Computed values

PBE run on HfCrNi₂B₂ [No. 189] finished: largest spin moment on one atom = 1.190 μB